Formula & Case & Theory & Remark & E$_{vac}$ − E$_{CBM}$ [eV] \\
\hline
Bi2Te2S & sheet & DFT-r2SCAN & - & 4.50 \\
InS (indium monosulfide) & freestanding sheet, +3% uniaxial strain along a shortest lattice vector & r2SCAN+D3(BJ) & - & 4.42 \\
CdS (cadmium sulphide) & freestanding sheet & DFT-PBEsol & - & 4.47 \\
GeSb$_{2}$S$_{4}$ & freestanding sheet & rev-vdW-DF2 & doubtful & 6.10 \\
CdCl$_{2}$ (cadmium chloride) & freestanding sheet & DFT-PBEsol & - & 3.90 \\
BiSb$_{3}$Se$_{6}$ & freestanding sheet & DFT-PBE & doubtful: the cells may differ in a second way, such as a distortion that only some of them made, so their differences needn't come from the stated change & 3.98 \\
ordered W$_{0.25}$Mo$_{0.75}$S$_{0.25}$Se$_{1.75}$ & freestanding sheet, -1% biaxial strain in its plane & DFT-PBE & doubtful & 3.83 \\
Al4TeSe2S & sheet, +4% uniaxial strain in its plane, at right angles to a shortest lattice vector, other dimensions held & DFT-PBEsol & doubtful & 3.99 \\